Simulation summary

CoFe [Pm-3m]
functional: LDA
unit-cell edge length a: 2.763 angstrom
density: 9.038 g/cm³
mean nearest-neighbor separation: 2.393 angstrom
shortest interatomic distance d_min: 2.393 angstrom
measured: a = 2.857 Å (CsCl type), density 8.2 g/cm³ (wairauite)

TaCo3 [R-3m], (0001) surface, 10.3 Å film
functional: PBEsol
magnetic moment: 0.53 μ_B/atom

Ti4CdAlC2 [P-6m2], Al_Cd^{0} center, 32 atoms per supercell
functional: PBEsol
electronic density of states near the Fermi level (within about 0.4 eV): 0.517 states/eV per atom

Zr2CO [P4/mmm]
functional: r2SCAN
electronic density of states near the Fermi level (within about 0.4 eV): 0.356 states/eV per atom

Ba2SnPbO6 [Fm-3m]
functional: PBEsol
remark: doubtful: the cell and its end members may not have kept one structure
energy relative to the composition-weighted average of BaSnO3 and BaPbO3 in their Pm-3m forms: 3.150 meV/atom

TiTaSi4 [P-1], Ge substituting for Si (next to 4 Si, 3 Ta and 1 Ti), 1 in 24
functional: MACE-MPA-0 (machine-learned potential)
energy of substitution: 0.39 eV

In2AlP3 [Cc], (010)-oriented surface, thickness t = 7.0 Å
functional: HSE06@PBE
CBM depth below vacuum: 3.54 eV

In2Ga2S2TeSe [P31m], S_In^{0} center (next to 1 In, 1 Se and 2 Te), 24 atoms per supercell
functional: PBEsol+D3
calculated ε(lowest unoccupied) − ε(highest occupied): 0.000 eV